MACE-MPA-0 (machine-learned potential) gives HfMoZr$_4$N$_6$ in #6 (-1.2% uniaxial strain along [001]) a volume of 11.8 Å³/atom. HSEsol predicts that URuB$_4$ in #65 (+3% uniaxial strain along [001]) has a calculated band gap of 0.00 eV. r²SCAN gives Ti3RuCoCu in I4/mmm (+1.5% biaxial strain in the (001) plane, other dimensions held) a density of states within about 0.4 eV of the Fermi level of 0.764 states/eV per atom, a spin polarisation near the Fermi level of 19.97 %, a largest spin moment on one atom of 1.501 μB, an energy relative to the unstrained cell of 6.676 meV/atom and a mean in-plane stress, positive in tension of 5.181 GPa. SevenNet-l3i5 (machine-learned potential) predicts that ZrTaSi in #189 has an elastic constant C44 of 54.62 GPa, a Poisson's ratio (Hill average) of 0.363, a longitudinal speed of sound in a polycrystal of 4.828 km/s, a transverse speed of sound in a polycrystal of 2.237 km/s and an elastic Debye temperature of 286.0 K. PBEsol gives RuCoIr$_6$ in #123 (at 5 GPa) a density of states within about 0.2 eV of the Fermi level of 1.096 states/eV per atom. RPA@r2SCAN predicts that Ir$_2$PtNi in #123 has an energy of formation of 0.07 eV/atom. r2SCAN+rVV10 predicts that MgGe2I6 in C2/m has a volume of 35.4 Å³/atom. r²SCAN predicts that Ti6Si2BC in C2/m (-1% biaxial strain in the (001) plane) has a volume of 13.7 Å³/atom. PET-OMat-S (machine-learned potential) predicts that LaFe$_{12}$ in #139 has an elastic constant C44 of 55.08 GPa, a Poisson's ratio (Hill average) of 0.225, a longitudinal speed of sound in a polycrystal of 4.384 km/s, a transverse speed of sound in a polycrystal of 2.610 km/s and an elastic Debye temperature of 362.9 K. r²SCAN predicts that MgB$_2$GeO$_6$ in #148 (at 8 GPa) has an onset of strong absorption (10 per μm) of 6.840 eV, a reflectance at 589 nm of 7.830 %, a refractive index at 589 nm of 1.777, an extinction coefficient at 589 nm of 0.000, a refractive index at 193 nm of 2.058 and an extinction coefficient at 193 nm of 0.076. HSE06+D3 gives Al6Se5S in P3m1 a calculated band gap of 2.08 eV. HSE06 predicts that ordered CsZnSb$_{0.5}$P$_{0.5}$ in #51 has a calculated band gap of 0.75 eV. HSE06 predicts that Na2O in R-3m has a calculated band gap of 2.24 eV. TM predicts that KCrOsO$_6$ in #149 has a net moment of 0.33 μB/atom. PBEsol predicts that Zr2NiAu3 in P4mm has a density of states within about 0.2 eV of the Fermi level of 0.448 states/eV per atom. rev-vdW-DF2 gives YIn$_2$AlN$_4$ in #12 a calculated band gap of 0.97 eV. PBEsol predicts that Cu$_5$PO$_4$Te in #129 (remark: without LO-TO splitting) has a top optical phonon of 984 cm-1. GW (G₀W₀@HSE06) gives In$_4$Ga$_2$P$_5$As in #156 (+4.5% uniaxial strain along [1-100], other dimensions held) a calculated smallest direct gap of 0.791 eV. rSCAN gives MgSiBi2 in P4/mmm a density of states within about 0.2 eV of the Fermi level of 0.494 states/eV per atom and a mean Fermi velocity of 9.313 10⁵ m/s. HSE06 predicts that TiCo2Sn in P4/mmm (+0.5% biaxial strain in the (001) plane) (remark: doubtful) has a calculated band gap of 0.00 eV. HSE06 gives ordered Ga$_{0.125}$Al$_{0.875}$P$_{0.25}$As$_{0.75}$ in #6 (-2% biaxial strain in the (100) plane) a longest distance from Ga to its first shell of neighbours of 2.463 Å and a strain normal to the (100) plane of 1.558 %. r²SCAN predicts that Ti3Sn in Cmcm has a density of states within about 0.2 eV of the Fermi level of 0.881 states/eV per atom. DD-PBE0 gives C$_6$H$_8$N$_2$O$_2$ in #14 (at 3 GPa) a calculated band gap of 4.01 eV. r2SCAN-L predicts that Sc$_6$AlSn in #123 (+4.5% shear strain between [001] and [100]) has a calculated band gap of 0.00 eV. PET-OMat-S (machine-learned potential) gives VRuCoSi$_3$ in #25 a lowest optical phonon at the zone centre (negative if imaginary) of 150.9 cm⁻¹. r²SCAN predicts that high-temperature La$_2$WO$_6$ (-2.25% biaxial strain in the (001) plane) has a mean electron mass of 1.48 m_e. r²SCAN gives LaSc$_3$O$_6$ in #44 (+1% biaxial strain in the (010) plane) a mean electron mass of 2.10 m_e. PBEsol predicts that Ag$_5$FCl$_4$ in #139 has a volume of 20.4 Å³/atom. PBEsol gives GeBi2S2Te2 in Pmm2 (at 2 GPa) a volume of 27.6 Å³/atom. PBEsol predicts that CaTiAs2O8 in C2/m has a calculated band gap of 1.94 eV. rev-vdW-DF2 gives ordered Mg$_{0.5}$Cd$_{0.5}$SnO$_2$ in #25 a median energy of the optical transitions of 2.364 eV. PBEsol gives HfAgZn$_2$ in #225 a bulk modulus of 123 GPa.